MgCdSn₂As₄ (space group I4̄)
functional: r2SCAN
Eg (r2SCAN, no SOC): 0.56 eV

Zr₃Pd₄Bi₄ (space group I4̄2m)
functional: r2SCAN
Eg (r2SCAN, no SOC): 0.46 eV

ScAl₂B₂₈ (space group P1)
functional: r2SCAN
Eg (r2SCAN, no SOC): 0.33 eV

CdGaSbTe (space group R3m)
functional: r2SCAN
Eg (r2SCAN, no SOC): 0.34 eV

ZnGeF₄ (space group C2/c)
functional: r2SCAN
Eg (r2SCAN, no SOC): 3.18 eV

Ba(H₂PO₂)₂ (space group Ccce)
functional: r2SCAN
Eg (r2SCAN, no SOC): 5.57 eV

TlAlSi₃O₈ (space group P1̄)
functional: r2SCAN
Eg (r2SCAN, no SOC): 5.12 eV

AgGaTeS (space group Cc)
functional: r2SCAN
Eg (r2SCAN, no SOC): 1.11 eV